DFT results

LaYMgO4 [Pnma] by r2SCAN meta-GGA → compression modulus 109 GPa
LuTa3Re3Os [R-3m] by r2SCAN meta-GGA → compression modulus 260 GPa
NiGe2O6 [P4_2/mnm] by r2SCAN+rVV10 → compression modulus 258 GPa
K3NaIr8Zn4Ge8 [P4mm] by r2SCAN+rVV10 → compression modulus 51 GPa